Calculated properties

According to SOGGA, Ag₄Ge₅Si₃Zr₄ (I4mm) (remark: doubtful: it includes the strain energy of another functional's geometry) has an excess enthalpy over a mechanical mixture of P4/nmm ZrAgGe₂ and P4/nmm ZrAgSi₂ of 8.237 meV/atom.

At the SOGGA level, Zr4Ag4Si5Ge3 (I-42m) (remark: doubtful: it includes the strain energy of another functional's geometry) shows an excess enthalpy over a mechanical mixture of P4/nmm ZrAgGe₂ and P4/nmm ZrAgSi₂ of 9.575 meV/atom.